MgSc$_3$Pd$_2$ (#123)
functional: HSE06
calculated bandgap: 0.00 eV